Calculated properties

transition-state theory on HSE06-D3(BJ)//r²SCAN+rVV10 with a CCSD(T) cluster correction predicts that the reaction O-SiH2I* + N2O → O-SiHI(OH)* + N2 (oxidant's insertion; following O-H* + SiH2I2 → O-SiH2I* + HI; the grafted Si is bonded to one O of the surface) on α-cristobalite SiO2(101) surface with 4.9 single silanol groups/nm² (cell area 1.63 nm²) (remark: not checked against measurements) has a log10 of the rate of crossing the barrier in s⁻¹ (from the gas at 1 Torr, per free site, 100 °C) of -19.9, a log10 of the rate of crossing the barrier in s⁻¹ (from the gas at 1 Torr, per free site, 200 °C) of -15.0, a log10 of the rate of crossing the barrier in s⁻¹ (from the gas at 1 Torr, per free site, 300 °C) of -11.8, a log10 of the rate of crossing the barrier in s⁻¹ (from the gas at 1 Torr, per free site, 400 °C) of -9.5, a log10 of the rate constant of crossing the barrier in s⁻¹ (from the adsorbed state, 100 °C) of -14.1 and a log10 of the rate constant of crossing the barrier in s⁻¹ (from the adsorbed state, 200 °C) of -8.5.